Computed values

Task: estimate the r²SCAN result for a Ga atom (bonded to 4 O; 3.97 Å from the defect) at an O vacancy holding one H (charge -1; as H on metal; the missing O was bonded to 4 In; nearest metals In at 2.0 Å, In at 2.2 Å, In at 2.4 Å, In at 2.6 Å and Ga at 3.4 Å) in amorphous In-Ga mixed oxide with a molar In-to-Ga ratio of 2:1 (remark: not checked against measurements; a learned potential made the glass; it may ionize in a larger cell; metals trap two of the electrons, and in HSE06 such forms are almost never as stable as charge +1; includes a lasting rearrangement of the glass; without the cell's charged background, about 0.2 eV higher per unit of positive charge; with the core hole its sign may differ).
Answer: initial-state ΔBE(Ga 1s) vs. the Ga mean in the defect-free film -0.04 eV and Ga 1s BE shift (initial state only, same atom, defective minus pristine) 0.46 eV

Task: estimate the r²SCAN result for a Ga atom (with a share of the trapped electrons; neighbours O at 1.84, 1.94, 2.06 and 2.21 Å; nearest metal In at 2.69 Å; 1.7 Å from the defect) at an O vacancy holding one H (charge -1; as H on metal; the missing O was bonded to 3 In and 1 Ga; nearest metals Ga at 1.7 Å, In at 2.0 Å, In at 2.4 Å, In at 2.7 Å and In at 2.9 Å) in amorphous In-Ga mixed oxide with a molar In-to-Ga ratio of 1:1 (remark: not checked against measurements; a learned potential made the glass; the structure isn't a minimum in HSE06; it may ionize in a larger cell; metals trap two of the electrons, and in HSE06 such forms are almost never as stable as charge +1; without the cell's charged background, about 0.2 eV higher per unit of positive charge; with the core hole its sign may differ).
Answer: initial-state ΔBE(Ga 1s) vs. the Ga mean in the defect-free film -0.26 eV and Ga 1s BE shift (initial state only, same atom, defective minus pristine) -0.06 eV

Task: estimate the r²SCAN result for a Ga atom (neighbours O at 1.86, 1.87 and 1.90 Å; H at 1.55 Å; nearest metal Zn at 2.96 Å; 1.55 Å from the defect) at an O vacancy holding one H (charge +1; as H on metal; the missing O was bonded to 1 In and 3 Ga; nearest metals Ga at 1.9 Å, Ga at 2.1 Å, Ga at 2.5 Å, In at 2.5 Å and Ga at 3.2 Å) in amorphous phase of In-Ga-Zn-O with 1:4:1 cation stoichiometry (remark: not checked against measurements; a learned potential made the glass; without the cell's charged background, about 0.2 eV higher per unit of positive charge; with the core hole its sign may differ).
Answer: initial-state ΔBE(Ga 1s) vs. the Ga mean in the defect-free film 0.50 eV and Ga 1s BE shift (initial state only, same atom, defective minus pristine) 0.14 eV

Task: estimate the r²SCAN result for a Ga atom (bonded to 4 O; 3.68 Å from the defect) at interstitial H (charge -1; as H on metal; nearest metals Ga at 1.6 Å, Ga at 1.8 Å, Ga at 2.8 Å, Ga at 2.8 Å and Ga at 3.0 Å) in a-Ga2O3 (remark: not checked against measurements; a learned potential made the glass; usually not the lowest form at this charge; includes a lasting rearrangement of the glass; without the cell's charged background, about 0.2 eV higher per unit of positive charge; with the core hole its sign may differ).
Answer: initial-state ΔBE(Ga 1s) vs. the Ga mean in the defect-free film -0.10 eV and Ga 1s BE shift (initial state only, same atom, defective minus pristine) 0.11 eV

Q: What does r²SCAN give for a Ga atom (bonded to 4 O; to 5 O without the defect; 2.29 Å from the defect) at an O vacancy (charge 0; the missing O was bonded to 1 In and 3 Ga; nearest metals Ga at 1.6 Å, Ga at 1.7 Å, Ga at 2.3 Å, In at 2.7 Å and Ga at 3.2 Å) in amorphous In-Ga mixed oxide with a molar In-to-Ga ratio of 1:2 (remark: not checked against measurements; a learned potential made the glass; with the core hole its sign may differ)?
A: The initial-state ΔBE(Ga 1s) vs. the Ga mean in the defect-free film is 0.37 eV and the Ga 1s BE shift (initial state only, same atom, defective minus pristine) is 0.26 eV.

Q: What does r²SCAN give for a Ga atom (bonded to 4 O; 3.63 Å from the defect) at an O vacancy holding one H (charge +1; as H on metal; the missing O was bonded to 3 Ga; nearest metals Ga at 1.5 Å, Ga at 1.9 Å, Ga at 3.4 Å, Ga at 3.6 Å and Ga at 3.6 Å) in amorphous In-Ga mixed oxide with a molar In-to-Ga ratio of 1:5 (remark: not checked against measurements; a learned potential made the glass; includes a lasting rearrangement of the glass; without the cell's charged background, about 0.2 eV higher per unit of positive charge; with the core hole its sign may differ)?
A: The initial-state ΔBE(Ga 1s) vs. the Ga mean in the defect-free film is 0.14 eV and the Ga 1s BE shift (initial state only, same atom, defective minus pristine) is -0.11 eV.

Task: estimate the r²SCAN result for a Ga atom (bonded to 5 O; 3.81 Å from the defect) at an O vacancy holding two H (charge +2; as one H on metal and a hydroxyl; the missing O was bonded to 2 Ga and 2 Zn; nearest metals Zn at 1.5 Å, Ga at 1.9 Å, Zn at 2.2 Å, Ga at 2.3 Å and Ga at 3.3 Å) in amorphous phase of In-Ga-Zn-O with 1:3:2 cation stoichiometry (remark: not checked against measurements; a learned potential made the glass; without the cell's charged background, about 0.2 eV higher per unit of positive charge; with the core hole its sign may differ).
Answer: initial-state ΔBE(Ga 1s) vs. the Ga mean in the defect-free film 0.42 eV and Ga 1s BE shift (initial state only, same atom, defective minus pristine) 0.41 eV

Task: estimate the r²SCAN result for a Ga atom (bonded to 4 O; 3.13 Å from the defect) at an O vacancy holding two H (charge 0; as two H on metals; the missing O was bonded to 3 In and 1 Ga; nearest metals Ga at 1.9 Å, In at 2.3 Å, In at 2.4 Å, In at 2.8 Å and Zn at 3.3 Å) in low-density amorphous InGaZnO4 (5.53 g/cm³) (remark: not checked against measurements; a learned potential made the glass; includes a lasting rearrangement of the glass; with the core hole its sign may differ).
Answer: initial-state ΔBE(Ga 1s) vs. the Ga mean in the defect-free film 0.01 eV and Ga 1s BE shift (initial state only, same atom, defective minus pristine) -0.06 eV

Q: What does r²SCAN give for a Ga atom (with a share of the trapped electrons; neighbours O at 1.88, 1.89 and 1.97 Å; nearest metal Zn at 2.38 Å; 4.63 Å from the defect) at an O vacancy holding one H (charge -1; as H on metal; the missing O was bonded to 1 Ga and 3 Zn; nearest metals Ga at 1.7 Å, Zn at 1.8 Å, Zn at 2.3 Å, Zn at 2.6 Å and Zn at 3.1 Å) in amorphous Ga-Zn mixed oxide with a molar Ga-to-Zn ratio of 1:5 (remark: not checked against measurements; a learned potential made the glass; it may ionize in a larger cell; metals trap two of the electrons, and in HSE06 such forms are almost never as stable as charge +1; without the cell's charged background, about 0.2 eV higher per unit of positive charge; with the core hole its sign may differ)?
A: The initial-state ΔBE(Ga 1s) vs. the Ga mean in the defect-free film is -0.43 eV and the Ga 1s BE shift (initial state only, same atom, defective minus pristine) is -0.58 eV.

Q: What does r²SCAN give for a Ga atom (bonded to 5 O; 3.98 Å from the defect) at an O vacancy (charge +2; the missing O was bonded to 3 Ga; nearest metals Ga at 2.5 Å, Ga at 3.3 Å, Zn at 3.3 Å, Zn at 3.4 Å and Ga at 3.5 Å) in amorphous Ga-Zn mixed oxide with a molar Ga-to-Zn ratio of 2:1 (remark: not checked against measurements; a learned potential made the glass; includes a lasting rearrangement of the glass; without the cell's charged background, about 0.2 eV higher per unit of positive charge; with the core hole its sign may differ)?
A: The initial-state ΔBE(Ga 1s) vs. the Ga mean in the defect-free film is -0.61 eV and the Ga 1s BE shift (initial state only, same atom, defective minus pristine) is -0.12 eV.

Task: estimate the r²SCAN result for a Ga atom (bonded to 5 O; to 4 O without the defect; 3.37 Å from the defect) at interstitial H (charge -1; as a hydroxyl; nearest metals Ga at 2.5 Å, Ga at 2.5 Å, Ga at 2.5 Å, Zn at 2.6 Å and Ga at 3.2 Å) in amorphous Ga-Zn oxide (Ga:Zn = 5:1) (remark: not checked against measurements; a learned potential made the glass; metals trap two of the electrons; without the cell's charged background, about 0.2 eV higher per unit of positive charge; with the core hole its sign may differ).
Answer: initial-state ΔBE(Ga 1s) vs. the Ga mean in the defect-free film 0.12 eV and Ga 1s BE shift (initial state only, same atom, defective minus pristine) -0.13 eV

Task: estimate the r²SCAN result for a Ga atom (bonded to 4 O; 3.31 Å from the defect) at an O vacancy (charge +2; the missing O was bonded to 2 In, 1 Ga and 1 Zn; nearest metals In at 2.1 Å, Ga at 2.2 Å, In at 2.3 Å, Zn at 2.6 Å and In at 3.2 Å) in amorphous In-Ga-Zn oxide (In:Ga:Zn = 2:3:1) (remark: not checked against measurements; a learned potential made the glass; without the cell's charged background, about 0.2 eV higher per unit of positive charge; with the core hole its sign may differ).
Answer: initial-state ΔBE(Ga 1s) vs. the Ga mean in the defect-free film 0.26 eV and Ga 1s BE shift (initial state only, same atom, defective minus pristine) 0.01 eV

Task: estimate the r²SCAN result for a Ga atom (bonded to 4 O; to 5 O without the defect; 3.90 Å from the defect) at an O vacancy (charge 0; the missing O was bonded to 2 Ga and 1 Zn; nearest metals Ga at 1.5 Å, Ga at 1.7 Å, Ga at 3.5 Å, Ga at 3.6 Å and Zn at 3.6 Å) in amorphous Ga-Zn oxide (Ga:Zn = 1:1) (remark: not checked against measurements; a learned potential made the glass; includes a lasting rearrangement of the glass; with the core hole its sign may differ).
Answer: initial-state ΔBE(Ga 1s) vs. the Ga mean in the defect-free film 0.18 eV and Ga 1s BE shift (initial state only, same atom, defective minus pristine) 0.17 eV

Q: What does r²SCAN give for a Ga atom (bonded to 4 O and 1 H; to 4 O without the defect; 1.78 Å from the defect) at an O vacancy with one H 3.1 Å away (charge -1; as H on metal; the missing O was bonded to 2 Ga and 1 Zn; the metals nearest to the vacant site are In at 1.8 Å, Zn at 2.1 Å, Ga at 2.7 Å, In at 3.0 Å and Ga at 3.1 Å) in amorphous phase of In-Ga-Zn-O with 1:1:2 cation stoichiometry (remark: not checked against measurements; a learned potential made the glass; it may ionize in a larger cell; metals trap two of the electrons, and in HSE06 such forms are almost never as stable as charge +1; without the cell's charged background, about 0.2 eV higher per unit of positive charge; with the core hole its sign may differ)?
A: The initial-state ΔBE(Ga 1s) vs. the Ga mean in the defect-free film is 0.30 eV and the Ga 1s BE shift (initial state only, same atom, defective minus pristine) is 0.11 eV.

Q: What does r²SCAN give for a Ga atom (neighbours O at 1.93, 1.94, 1.95 and 2.14 Å; H at 1.59 Å; nearest metal Zn at 2.88 Å; 1.59 Å from the defect) at an O vacancy holding one H (charge -1; as H on metal; the missing O was bonded to 1 In, 1 Ga and 1 Zn; nearest metals In at 1.6 Å, Zn at 1.9 Å, Ga at 2.1 Å, Ga at 3.1 Å and Ga at 3.3 Å) in amorphous phase of In-Ga-Zn-O with 1:2:1 cation stoichiometry (remark: not checked against measurements; a learned potential made the glass; it may ionize in a larger cell; metals trap two of the electrons, and in HSE06 such forms are almost never as stable as charge +1; includes a lasting rearrangement of the glass; without the cell's charged background, about 0.2 eV higher per unit of positive charge; with the core hole its sign may differ)?
A: The initial-state ΔBE(Ga 1s) vs. the Ga mean in the defect-free film is 0.46 eV and the Ga 1s BE shift (initial state only, same atom, defective minus pristine) is 0.19 eV.